Calculated properties

Within PBE0-D3(BJ)//ωB97X-D3(BJ), dissociative electron capture by gaseous Co(O)H to give CoO⁻ and atomic hydrogen (remark: not checked against measurements; a ground state's spin is unsure) is found to have a thermochemical threshold energy at 0 K of 0.90 eV.

rocksalt GaN with O on 6.25% of the anion sites and compensating vacancies on 2.08% of the cation sites (Ga47N45O3 supercell, cell shape and volume relaxed to zero stress) was studied in r2SCAN+rVV10 (remark: not checked against measurements), where its lattice constant a equals 4.209 Å.

the polar dissociation of an isolated CF3O molecule to CF3⁺ and O⁻ by electron impact (parent molecule: trifluoromethoxy radical) was studied in r2SCAN-D4//ωB97X-D3(BJ) (remark: not checked against measurements), where its thermochemical threshold energy at 0 K equals 11.87 eV.

A Cl atom (bonded to Si, and to Ru of the surface; one of 3 alike) of intact adsorbed SiHCl3 on adsorbate-free Ru(0001) (coverage = 0.99/nm2) was studied in PBEsol ΔSCF on r2SCAN+rVV10 geometries (remark: not checked against measurements; at best metastable, as a reacted form is lower), where its core-level Cl 2p3/2 binding-energy shift (relative to Cl bonded to Si in gaseous SiHCl3, after adding the adsorbate-free surface's work function) equals -0.84 eV.

a pair of neutral Na and Kr atoms in vacuum (lowest potential curve found, separated-atom asymptote set to zero) was studied in scalar-relativistic LDA (remark: not checked against measurements), where its interaction energy (1.1 Å apart) equals 52.01 eV, its interaction energy (1.2 Å apart) equals 37.20 eV, its interaction energy (1.3 Å apart) equals 26.67 eV, its interaction energy (1.4 Å apart) equals 18.95 eV, its interaction energy (1.5 Å apart) equals 13.32 eV and its interaction energy (1.6 Å apart) equals 9.277 eV.

Within r2SCAN+rVV10 on rev-vdW-DF2 geometries, an ordered monolayer of the alcohol C12H26O (R-OH → RO* + H*, R = dodecyl, H* on a surface anion) on bare monoclinic HfO2(-111) (remark: this kind of calculation missed its lab check; at one density or more, protons moved, so the layer isn't quite the equation's product) is found to have a packing density with the lowest energy per molecule (out of 2.29 and 4.58) of 2.29 molecules/nm².

An In atom (neighbours O at 2.08, 2.08, 2.12, 2.14 and 2.18 Å; nearest metal Zn at 3.09 Å; 4.63 Å from the defect) at an O vacancy (charge +1; the missing O was bonded to 3 In; nearest metals In at 2.0 Å, In at 2.1 Å, In at 2.9 Å, In at 3.2 Å and In at 3.7 Å) in a-InZnO (In:Zn = 2:1) was studied in HSE06 on r2SCAN geometries (remark: a learned potential made the glass; it may ionize in a larger cell; this form is never the stable one in HSE06), where its net s spin on the atom (in its PAW sphere) equals 0.004 electrons, its net p spin on the atom (in its PAW sphere) equals 0.002 electrons and its net d spin on the atom (in its PAW sphere) equals 0.000 electrons.

A C atom (in C7H10Pt; bonded to H, 2 C and Pt) of reacted Pt(MeCp)Me3 (split into C7H10Pt (on Co) and 2 × CH3 (on Co)) on adsorbate-free Co(0001) (coverage = 1.19/nm2) was studied in PBEsol ΔSCF on r2SCAN+rVV10 geometries (remark: not checked against measurements; other products may be lower), where its core-level C 1s binding-energy shift (relative to C bonded to H, 2 C and Pt in gaseous Pt(MeCp)Me3, 1.43, 1.43 and 2.33 Å from its heavy neighbours, after adding the adsorbate-free surface's work function) equals -0.69 eV.

Within RPBE//rev-vdW-DF2, the surface reaction MoOBr2_ads → MoBr2_ads + O_ads on single-crystal Mo(321) (remark: this method puts whole depositions too far uphill; a pose with a barely broken bond is lower) is found to have a reaction energy (each species adsorbed separately) of -0.72 eV.

An H atom (of a hydroxyl; nearest O at 1.013 and 1.51 Å; its O has Ga at 1.89 Å (which has 5 O), In at 2.09 Å (5 O)) at an O vacancy holding two H (charge +2; as one H on metal and a hydroxyl; the missing O was bonded to 2 In and 1 Zn; nearest metals In at 2.0 Å, In at 2.3 Å, Zn at 2.7 Å, Ga at 3.4 Å and Ga at 3.6 Å) in InGaZnO4 in the amorphous state was studied in r²SCAN (remark: such values missed their lab check, which had only other elements; a learned potential made the glass; the structure isn't a minimum in HSE06), where its quadrupole coupling C_Q of ²H equals 0.160 MHz and its field-gradient asymmetry η equals 0.07.

The reaction Ge2H6(g) → GeH3* + GeH3* (dissociative adsorption) at the two atoms of one dimer (bare Si and bare Si) on Si(001)-(2×1) with H on the surrounding sites and one P atom in the nearest non-bonded equivalent top-layer site (P with no H attached, in-plane cell area 2.36 nm2) was studied in r2SCAN+rVV10, where its length of the new Ge-Si bond in the product (shorter of two) equals 2.37 Å and its length of the new Ge-Si bond in the product (longer of two) equals 2.38 Å.

Within PBEsol, polar orthorhombic (Pca21) Hf0.5Zr0.5O2 with Gd on 6.25% of the cation sites and compensating vacancies on 1.56% of the O sites ((111) film at -2% biaxial strain, one quasi-random Hf15Zr15Gd2O63 cell, single domain, axis 1 the long one and 3 along the polarization as counted from fluorite) (remark: not checked against measurements) is found to have an elastic constant C44 of 81 GPa, an elastic constant C55 of 81 GPa and an elastic constant C66 of 117 GPa.

The reaction BCl* → B* + Cl* (decomposition of an adsorbed fragment; the group's Cl moves to a surface Si atom that is two bonds from its site) bridging the two atoms of one dimer (Si and Si) on Si(001) 2×1 surface without co-adsorbates (2.36 nm² surface cell) was studied in HSE06-D3(BJ)//r2SCAN+rVV10 (remark: not checked against measurements), where its reaction energy equals 0.56 eV.

Within rev-vdW-DF2//r2SCAN+rVV10, the removal of one surface atom as AlF3(g) on initially bare Al(111), after adsorbing 29.0 F per nm² (0.83 nm² cell) (remark: not checked against measurements; a rebuilt layer, which a real surface needn't reach; an upper bound) is found to have a removal energy (at the easiest site found, with any ligands taken from the surface) of 4.97 eV.

Al(NMe2)3 adsorbed on bare Cu(111) (adsorbed without dissociation, 0.67/nm²) was studied in rev-vdW-DF2, where its shortest bond from adsorbate Al to surface Cu equals 2.58 Å.

Within transition-state theory with Eckart tunneling on CCSD(T)//ωB97X-D3(BJ), the abstraction HfI4(g) + H(g) → HfI3(g) + HI(g) (remark: not checked against measurements; a lower saddle may exist; part of the path wasn't followed, so the barrier may be higher; strong spin-orbit coupling is left out; its basis overbinds saddles with such heavy atoms, so the barrier is probably too low) is found to have a log10 of the rate constant in cm³ molecule⁻¹ s⁻¹ (100 °C, high-pressure limit) of -16.8, a log10 of the rate constant in cm³ molecule⁻¹ s⁻¹ (200 °C, high-pressure limit) of -15.1, a log10 of the rate constant in cm³ molecule⁻¹ s⁻¹ (300 °C, high-pressure limit) of -14.1 and a log10 of the rate constant in cm³ molecule⁻¹ s⁻¹ (400 °C, high-pressure limit) of -13.3.

zirconium-doped wurtzite AlN (6.25% of the cation sites) with 2.08% compensating cation vacancies (film orientation (0001), -3% biaxial strain, Al44Zr3N48 simulation cell, one quasi-random structure) was studied in LDA (remark: not checked against measurements), where its static permittivity perpendicular to c (at fixed strain) equals 8.42 and its static permittivity along c (at fixed strain) equals 11.74.

Within r²SCAN, F interstitial in an amorphous In-Ga mixed oxide (In:Ga = 1:1 by moles of metal) (fluoride site at q = -1, F–In bond lengths 2.21, 2.32 and 2.39 Å, EF at the CBM, referenced to ½F2) (remark: a learned potential made the glass; not checked against measurements; one site in one model) is found to have a formation energy (charge -1) of -3.12 eV.

Within r2SCAN+rVV10, one CH4 molecule in densified glassy SiO2 (bottleneck of one cell, ring = 7 Si + 7 O, d(bottleneck center–nearest atom) = 1.84 Å in the unperturbed host, guest–host d_min = 1.82 Å for H···O) (remark: the glass is a bond-switching model) is found to have a length of the hop over the barrier of 4.9 Å, a largest net move of an atom of the glass in the hop over the barrier of 0.9 Å, a barrier of that single hop from its shallower side (at coarser settings) of 1.62 eV and a barrier of that single hop from its deeper side (at coarser settings) of 1.72 eV.

Within ωB97M-V//ωB97X-D3(BJ), the pre-reaction complex of the gas-phase ligand exchange VOCl3 + AlH3 → VH(O)Cl2 + AlH2Cl (multiplicity: singlet) (remark: not checked against measurements) is found to have an enthalpy at 298 K relative to the separated reactants of -61.0 kJ/mol.

The reaction N-AlMe2* + NH3 + NH3 → N-AlMe(NH2)* + CH4 + NH3 (co-reactant's ligand exchange; following N-H* + AlMe3 → N-AlMe2* + CH4; the grafted Al is bonded to one N and one NH2 of the surface) on AlN(10-10), with one NH2 on each top Al and one H on each top N (0.93 nm² cell) was studied in ωB97M-V//r2SCAN+rVV10 (remark: r2SCAN+rVV10 missed its lab check on barriers; a higher saddle may lie on the way), where its activation barrier (from the adsorbed state) equals 2.26 eV, its transition-state energy (relative to the separated reactants) equals 1.49 eV and its reverse barrier (from the adsorbed products) equals 2.73 eV.

The removal of one surface atom as H2O(g) on rearranged surface-fluorinated m-ZrO2(-111) slab bearing F, with HF adsorbed at an areal density of 1.5 nm⁻² (1.33 nm² surface cell) was studied in r2SCAN+rVV10 (remark: not checked against measurements; an upper bound), where its removal energy (at the easiest site found, with any ligands taken from the surface) equals 2.12 eV.

Within r2SCAN on HSE06 geometries, Mg_C in C in Fd-3m (defect charge +1, electron spin 3/2, local symmetry close to Td) (remark: such values missed their lab check; not corrected for spin contamination; values under 150 MHz may be the supercell's) is found to have a zero-field splitting D (spin-spin part only) of 0.00 MHz and a size of the zero-field splitting E (spin-spin part only) of 0.00 MHz.

oxygen interstitial (O_i) in a-In-Ga-Zn-O with In:Ga:Zn = 4:1:1 (at a site where it rests at charge 0 as a peroxide ion, with O bonded to Ga at 1.94 Å, Zn at 2.11 Å, In at 2.47 Å, and O bonded to In at 2.25 Å, In at 2.29 Å) was studied in r²SCAN (remark: a learned potential made the glass; not checked against measurements, and a related check on crystals missed; one site in one model), where its transition level above valence band (0/-2) equals 0.68 eV.